{"compound": "ordered Mg₀.₅Cd₀.₅Se₀.₇₅S₀.₂₅", "space_group": "P1", "method": "optPBE-vdW", "average electron effective mass [m₀]": 0.14}
{"compound": "AgCuAl2", "space_group": "I4/mmm", "method": "r2SCAN-L", "density of states within about 0.2 eV of the Fermi energy [states/eV per atom]": 0.356, "average Fermi velocity [10⁵ m/s]": 8.989}
{"compound": "VTa₃C₄", "space_group": "Pm3̄m", "method": "PET-MAD-S 1.6 (machine-learned potential)", "speed of sound (shear waves, polycrystal) [km/s]": 3.495, "Θ_D (elastic) [K]": 524.9}
{"compound": "TaO₂F", "space_group": "Imma", "method": "r2SCAN", "theoretical band gap E_g [eV]": 3.0, "measured": "TaO2F (Pm-3m): optical gap = 4.1 eV (powder, diffuse reflectance)"}